When Mo_Zn in zincblende zinc monoselenide is calculated with DD-RSH-CAM, the r_min(Mo–Se), charge state q = +2 is 2.43 Å, the off-centre displacement of the Mo atom at charge +2 is 0.07 Å, the r_min(Mo–Se), charge state q = +1 is 2.47 Å, the off-centre displacement of the Mo atom at charge +1 is 0.13 Å, the r_min(Mo–Se), charge state q = -1 is 2.56 Å and the off-centre displacement of the Mo atom at charge -1 is 0.20 Å.